Computed values

| Crystal | Symmetry | System | Method | Remark | Result |
|---|---|---|---|---|---|
| bare, unpassivated (110) NiAl | - | surface Al atom (bonded to 6 Ni and 4 Al, and to N of the adsorbate; 0.1 Å above the adsorbate-free surface's top heavy atom) beside intact adsorbed N2O, surface coverage 1.08 nm⁻² | r2SCAN+rVV10 | at best metastable, as a reacted form is lower | shortest bond length Al-Ni 2.39 Å; longest bond length Al-Ni 2.73 Å; shortest bond length Al-Al 2.86 Å; longest bond length Al-Al 3.01 Å; bond length Al-N (to the adsorbate) 1.89 Å |
| gaseous NbOF⁻ | - | quartet, anion of: fluorooxoniobium | ωB97X-D3(BJ) | a ground state's spin is unsure | Hirshfeld charge on the Nb atom -0.01 e; Hirshfeld charge on the O atom -0.58 e; Hirshfeld charge on the F atom -0.41 e; Hirshfeld spin population on the Nb atom 2.97; Hirshfeld spin population on the O atom -0.01; Hirshfeld spin population on the F atom 0.04 |
| bare (110) face of tungsten | - | Mo(CO)6 adsorbed on a full inhibitor layer of acetic acid (bound by AcOH → C2H3O2* + ½ H2; 7.4 per nm²), supercell area of 1.48 nm² | optB88-vdW//r2SCAN+rVV10 | not checked against measurements | molecular adsorption energy (negative if bound) -0.48 eV |
| gaseous Re(O)H | - | name: hydridooxorhenium | ωB97M-V//ωB97X-D3(BJ) | the singlet is spin-contaminated, so the true gap is probably about twice this; a ground state's spin is unsure | electronic energy of the singlet relative to the triplet 0.23 eV |
| fluorinated bixbyite Y2O3(111), with 3.1 F per nm² | - | reaction Y(hfac)2* + F* → Y vacancy + YF(hfac)2(g) at a top Y atom (originally bonded to 3 O and 3 F), 1.94 nm² cell | r2SCAN+rVV10 | not checked against measurements; a state may be metastable | desorption energy of the etch product 7.51 eV |
| amorphous indium gallium zinc oxide with an atomic ratio of In:Ga:Zn = 1:3:6 | - | O atom (of a hydroxyl; neighbours Zn at 1.97 Å (which has 4 O), In at 2.15 Å (5 O); H at 0.970 Å; 0.97 Å from the defect) at interstitial H (charge +1; as a hydroxyl; nearest metals Zn at 2.5 Å, In at 2.5 Å, Zn at 2.8 Å, In at 2.8 Å and Zn at 2.8 Å) | r2SCAN with half a core hole | such values missed their lab check; a learned potential made the glass | shift of the onset of the O K-edge absorption (relative to the same atom without the defect) 2.25 eV; shift of the centroid of the O K-edge absorption (relative to the same atom without the defect) 1.20 eV |
| an O vacancy with added 2 F near the interface of amorphous SiO2 on amorphous InGaZnO4 | - | 0.3 Å into the amorphous SiO2 from interface 1 | HSE06 | one site in one model; a nearby site is lower; a lower state of another sort isn't counted; not checked against measurements | binding energy (positive if bound) relative to 2 separate atoms of interstitial F 3.8 Å into the amorphous SiO2 (Fermi level at mid-gap of amorphous InGaZnO4) 3.85 eV; binding energy (positive if bound) relative to 2 separate atoms of interstitial F 3.8 Å into the amorphous SiO2 (Fermi level at the CBM of amorphous InGaZnO4) 3.85 eV |
| monoclinic zirconia | #14 | tantalum atom occupying a zirconium lattice site (Ta_Zr), most stable geometry for each charge state | HSE06 | not checked against measurements | transition level above valence band (+1/0) 4.62 eV; pressure coefficient of the transition level's height above the valence band (+1/0) 10 meV/GPa; pressure coefficient of the transition level's depth below the conduction band (+1/0) -14 meV/GPa |
| gallium nitride | #216 | substitutional Be on the Ga site at the (111) intrinsic stacking fault, charge state -1 | PBEsol on r2SCAN geometries | not checked against measurements | segregation energy (on the site nearest the fault plane, negative if bound, from the side of the polar fault on which the guest's energy is lower) 0.098 eV; segregation energy (on the lowest site near the fault, negative if bound, from the side of the polar fault on which the guest's energy is lower) 0.004 eV |
| isolated Au atom adsorbed on a bare, distorted cubic TaN(100) slab | - | without surface reaction | PBEsol | the same calculation in r2SCAN+rVV10 missed its lab check; a soft, vacancy-free slab, unlike the real crystal | binding energy against the free atom (positive if bound) 3.07 eV |
| SiO2/Si0.75Ge0.25(110) system with the in-plane lattice parameter fixed to that of Si | - | Ge atom (bonded to 3 Si at 2.42 to 2.69 Å and 1 Ge at 2.48 Å; 2.0 Å from the defect's centre; 6.2 Å into the Si0.75Ge0.25 from the interface) at a Si vacancy (charge -1; spin moment 1 μB; 4.5 Å into the Si0.75Ge0.25 from the interface) in a stack | PBEsol ΔSCF on HSE06 geometries | atoms' shifts narrowly missed their lab check; one small model of the interface | initial-state part of the Ge 2p shift (relative to the mean line inside the Si0.75Ge0.25 without the defect) -0.12 eV; final-state (screening) part of the Ge 2p shift (relative to the mean line inside the Si0.75Ge0.25 without the defect) -0.16 eV |
| elementary step CCH2OH* + * → CH2C* + OH* on Co(0001) | - | - | r2SCAN+rVV10//rev-vdW-DF2 | the same calculation in rev-vdW-DF2 missed its lab check | activation barrier from the adsorbed reactant 0.51 eV |
| V_O+H complex in a-GaZnO with Ga:Zn = 1:5 | - | - | DD-PBE0 | a learned potential made the glass; not checked against measurements; some of its traps are shallow in r2SCAN, and may ionise in a larger cell | standard deviation over sites of the transition level (+1/-1) 0.21 eV; standard deviation over sites of the transition level (+1/-1, after any downhill hop at each charge) 0.21 eV |
| isolated neutral Fe–Ba atom pair | - | lowest-energy state found, with respect to the isolated atoms | scalar-relativistic ωB97M-V | not checked against measurements | interaction energy (1.3 Å apart) 35.34 eV; interaction energy (1.4 Å apart) 22.15 eV; interaction energy (1.5 Å apart) 13.87 eV; interaction energy (1.6 Å apart) 8.754 eV; interaction energy (1.8 Å apart) 3.216 eV; interaction energy (2 Å apart) 1.452 eV |
| the gas-phase ion-pair formation e⁻ + WOBr → WO⁺ + Br⁻ + e⁻ | - | - | ωB97M-V//ωB97X-D3(BJ) | not checked against measurements | thermochemical threshold energy at 0 K 8.55 eV |
| gas-phase dissociative ionization e⁻ + YMeCl2 → YMeCl + Cl⁺ + 2 e⁻ | - | - | PBE0-D3(BJ)//ωB97X-D3(BJ) | not checked against measurements | thermochemical threshold energy at 0 K 18.23 eV |
| gallium phosphide | - | carbon atom occupying a phosphorus lattice site (C_P), q = -1, n_def = 1 × 10²⁰ cm⁻³, no scattering by free carriers | HSE06 (partly with r2SCAN force constants) + T-matrix and Boltzmann transport | the same calculation in r2SCAN missed its lab check on dopants that give free carriers | lattice thermal conductivity at 300 K (with only the defect's mass change) 106 W/(m K) |
| CoI(g) + e⁻ → Co(g) + I⁻(g) | - | - | r2SCAN-D4//ωB97X-D3(BJ) | not checked against measurements | thermochemical threshold energy at 0 K -0.21 eV |
| a 6-atom Ir cluster on Ta(110) | - | unreacted with the surface | RPBE | the same calculation in r2SCAN+rVV10 missed its lab check | energy of the heaped or upright form less the flat-lying form 3.06 eV |
| *RuH2(PF3)2 → *RuH(PF3)2 + *H over Ru(0001) | - | - | harmonic transition-state theory on rev-vdW-DF2 | this method missed its lab check on barriers; a ligand is bound by another atom than usual | log10 of the forward rate constant in s⁻¹ (200 °C) 12.0; log10 of the forward rate constant in s⁻¹ (300 °C) 12.2; log10 of the forward rate constant in s⁻¹ (400 °C) 12.4 |
| uncovered Pt(111) substrate | - | one impact of a neutral 14.3 eV Xe atom, projectile launched 45° from the normal, aimed to miss one top-layer platinum atom by 1.30 Å and another by 0.93 Å, 0 K substrate, depths taken from the highest host atom, negative above it | r2SCAN molecular dynamics | one trajectory, not a mean | depth of the projectile (at 1.3 fs) -4.37 Å; depth of the projectile (at 16.5 fs) -3.87 Å; depth of the projectile (at 30.6 fs) -3.41 Å; depth of the projectile (at 44.8 fs) -2.95 Å; depth of the projectile (at 59 fs) -2.49 Å; depth of the projectile (at 73.6 fs) -2.05 Å |
| hydroxylated MgO(111), with 13.1 bridging OH per nm² | - | band of the O-H stretch of weakly hydrogen-bonded OH bonded to three Mg (3 modes per cell) at the reacting site after the step O-H* + SiMe3(NMe2) → O-SiMe3* + HNMe2, simulation cell of 0.9 nm² | PBEsol | such values missed their lab check in r2SCAN+rVV10; the product may have lower forms | harmonic wavenumber (intensity-weighted mean) 3814 cm-1 |
| gaseous Ni(dmamp) | - | name: (1-dimethylamino-2-methyl-2-propoxo)nickel | ωB97X-D3(BJ) | - | Ni-O distance 1.856 Å; Ni-N distance 2.017 Å; N-Ni-O angle 96 degrees |
| amorphous In-Ga-Zn oxide (In:Ga:Zn = 1:4:1) | - | O atom (neighbours Zn at 1.97 Å (which has 4 O), Zn at 2.00 Å (5 O), Ga at 2.03 Å (5 O), In at 2.35 Å (4 O); 3.25 Å from the defect) at an O vacancy holding one H (charge 0; as H on metal; the missing O was bonded to 1 In, 1 Ga and 1 Zn; nearest metals Ga at 1.7 Å, In at 1.8 Å, Zn at 2.1 Å, Ga at 3.5 Å and Zn at 3.6 Å) | r2SCAN | not checked against measurements; a learned potential made the glass; it may ionize in a larger cell; this form is never the stable one in HSE06 | isotropic ¹⁷O hyperfine coupling -62.9 MHz; principal ¹⁷O hyperfine value (smallest in size) -53.4 MHz; principal ¹⁷O hyperfine value (middle in size) -53.5 MHz; principal ¹⁷O hyperfine value (largest in size) -81.8 MHz |
| intermediate in the aqueous cleavage of the Si-Cl bond of SiH2(SiH3)-Cl (a cluster model of silicon after a halogen's etch) by water | - | 3 further explicit waters, in pure water, associative path; at this point: adduct | B3LYP-D4/C-PCM | - | Si-Cl distance (bond to the leaving group) 2.398 Å; Si-O distance (new bond) 1.937 Å; angle between the new bond and the bond to the leaving group 176 degrees |
| Al3Ru2 | #139 | crystal structure from r2SCAN | r2SCAN + SOC + Boltzmann transport with a constant relaxation time | the same calculation in r2SCAN missed its lab check on Hall coefficients for a constant mean free path; so anisotropic that a polycrystal's value can lie far from the mean | ordinary weak-field Hall coefficient at 295 K (negative if electron-like) (field along a) 3.75 ×10⁻¹⁰ m³/C; ordinary weak-field Hall coefficient at 295 K (negative if electron-like) (field along c) 3.34 ×10⁻¹⁰ m³/C; ordinary weak-field Hall coefficient at 295 K (negative if electron-like) (averaged over directions) 3.62 ×10⁻¹⁰ m³/C |
| single Zn atom on free-standing graphene with a one-ring six-atom hole | - | at its adsorption site | r2SCAN+rVV10 | this method missed its lab check | distance from the sheet's mid-plane 0.00 Å |
| Si-O hydrolysis of Si(OH)3-OZr(OH)3 (Zr silicate cluster) aided by H3PO4(aq) | - | explicit solvation by 3 further H2O, 1 mol dm⁻³ etchant, by an associative mechanism | ωB97M-V/SMD//B3LYP-D4 | this method missed its lab check; in ωB97M-V/SMD it lies below a neighboring minimum, so is no barrier from that side; includes the metal's uptake of water; the metal may hold too few waters; forms with a further bridge, which can be much lower, were left out | Gibbs energy of the second transition state relative to the separated reactants (H transfer, 25 °C) 5.7 kJ/mol |
| clean TiN(100) vs. amorphous Si3N4 (4.3 NH2/nm², 4.3 NH/nm²) | - | initial uptake of bis(cyclopentadienyl)ruthenium after the inhibitor acetic acid (100 Pa; a full layer wherever it stays), precursor partial pressure 10 Pa | transition-state theory on r2SCAN+rVV10 (no better than guessing on published processes) | this method missed its lab check on sticking probabilities; first steps on ideal surfaces, not a film's selectivity; one patch of a glass that a learned potential made; the limits are for a further step that takes 1 s or no time; the slab has a lower form; this approach missed its lab check on selectivity; uptake on TiN(100) may be too low | lower limit of log10 of the uptake rate on TiN(100) over that on Si3N4 (150 °C) -10.0; lower limit of log10 of the uptake rate on TiN(100) over that on Si3N4 (250 °C) -8.1; lower limit of log10 of the uptake rate on TiN(100) over that on Si3N4 (350 °C) -6.6; upper limit of log10 of the uptake rate on TiN(100) over that on Si3N4 (150 °C) -5.0; upper limit of log10 of the uptake rate on TiN(100) over that on Si3N4 (250 °C) -3.8; upper limit of log10 of the uptake rate on TiN(100) over that on Si3N4 (350 °C) -3.1 |
| silver | #225 | substitutional rhodium impurity (Rh_Ag) | PBEsol + defect scattering theory | - | residual resistivity in the dilute limit 2.87 μΩ cm per at.% |
| gas-phase reaction ZrH(NMe2)3 → ZrH(NMe2)2 + NMe2 | - | - | a collision-limit estimate on CCSD(T)//PBE0-D3(BJ) | not checked against measurements | log10 of an upper bound on the high-pressure rate constant in s⁻¹ (200 °C) -23.3; log10 of an upper bound on the high-pressure rate constant in s⁻¹ (300 °C) -15.7; log10 of an upper bound on the high-pressure rate constant in s⁻¹ (400 °C) -10.5 |
| shorted KNbO3-based FeCAP (P4mm phase, (001) orientation) with Pt(001) electrodes | - | 17 cation planes thick, ending in KO, fcc Pt strained to fit the film, abrupt single-domain model | PBEsol on r2SCAN+rVV10 geometries | the same calculation in HSE06 missed its lab check; a band edge may be pinned at the Fermi level | electron barrier (interface that the polarization points away from) 0.99 eV; electron barrier (interface that the polarization points toward) 0.23 eV; hole barrier (interface that the polarization points away from) 0.55 eV; hole barrier (interface that the polarization points toward) 1.31 eV |